First-principles data

DFT (r2SCAN) run on Na2Zn2S3 [No. 15] finished: average volume per atom = 20.3 Å³ per atom
DFT (r2SCAN) run on ScHfCoZn [No. 99] finished: average volume per atom = 17.0 Å³ per atom